{"compound": "KAgMnI4", "space_group": "I-4", "method": "r2SCAN+U+rVV10", "mean Bader basin volume (K) [Å³]": 22.6, "mean Bader basin volume (Ag) [Å³]": 23.4, "mean Bader basin volume (Mn) [Å³]": 18.1, "mean Bader basin volume (I) [Å³]": 50.2}